First-principles data

| Formula | Symmetry | Theory | Remark | top zone-centre optical mode [cm^-1] |
|---|---|---|---|---|
| BaZn2Bi2 | P-3m1 | vdW-DF-C09 | without LO-TO splitting | 140 |
| InPb2 | I4/mmm, tetragonal | LDA | without LO-TO splitting | 90 |
| Ru7V | Fm-3m, cubic | PBEsol | without LO-TO splitting | 249 |
| Al8Mo | I4/mmm, tetragonal | HSE06 | without LO-TO splitting | 341 |
| Al3As2B3P4 | P3m1, trigonal | HSE06 | without LO-TO splitting | 770 |
| Mo4NiTa | Cmmm, orthorhombic | PET-OMat-S (machine-learned potential) | without LO-TO splitting | 228 |
| FePt2Rh | I-4m2, tetragonal | PBEsol | without LO-TO splitting | 205 |
| AuSbSn | R-3m, rhombohedral | PET-OMat-S (machine-learned potential) | without LO-TO splitting | 129 |